Simulation summary

## first transition state in the aqueous oxidation of the Ga-Sb bond of Ga(OH)2(H2O)-SbH2 (a cluster model of GaSb) by H2O2, 3 further explicit waters, etchant at 1 mol/L, multistep oxidation; at this point: Ga-O forms and H transfer
B3LYP-D4/C-PCM results
d(Ga–Sb) for the bond to the leaving group: 2.615 Å
magnitude of the imaginary frequency ν‡: 228 1/cm
length of the forming Ga–O bond: 2.392 Å
angle θ between the incipient bond and the bond to the leaving group (LG): 96 degrees

## first transition state in the aqueous cleavage of the Ga-Sb bond of Ga(OH)2(H2O)-SbH2 (a cluster model of GaSb) by acid hydrolysis with H3O⁺, 3 further explicit waters, etchant at 1 mol/L, hydrolysis; at this point: 3 H transfers
B3LYP-D4/C-PCM results
d(Ga–Sb) for the bond to the leaving group: 2.621 Å
magnitude of the imaginary frequency ν‡: 910 1/cm

## first intermediate on the reaction profile for Ga-Sb bond breaking in water with HF as the etchant (GaSb represented by the Ga(OH)₂(H₂O)-SbH₂ cluster), 3 further explicit waters, etchant at 1 mol/L, a path on which the metal first binds the new group; at this point: with the bond whole and a new group other than water on the metal
B3LYP-D4/C-PCM results
d(Ga–Sb) for the bond to the leaving group: 2.620 Å
new-bond length d(Ga–F): 1.849 Å
∠(new bond, bond to LG): 118 degrees